Y5Sn3(11-22) (P63/mcm, hexagonal) was studied in r²SCAN, where its surface energy γ equals 1.06 J/m2.
Within r²SCAN, AgZn2GaO4(112) (I-42m, tetragonal) is found to have a surface energy γ of 1.14 J/m2.
Within r2SCAN+rVV10, ZrNi3As2(401) (C2/m, monoclinic) (no spin) is found to have a surface energy γ of 1.49 J/m2.
Sr2SiS4(100) (Pnma, orthorhombic) was studied in r²SCAN, where its surface energy γ equals 0.59 J/m2.
Within r²SCAN, the (33-1) surface of Hg3TeS2 (Cc) is found to have a surface energy γ of 0.20 J/m2.
Sr3PbI8(2-11) (P-1, triclinic) was studied in r²SCAN (remark: perhaps lowered by a distortion), where its surface energy γ equals 0.24 J/m2.
Within r2SCAN+rVV10, Be2SnGeP4(110) (I-4, tetragonal) is found to have a surface energy γ of 1.19 J/m2.
Within r²SCAN, the (100) surface of AgAsS (Pnma) is found to have a surface energy γ of 0.29 J/m2.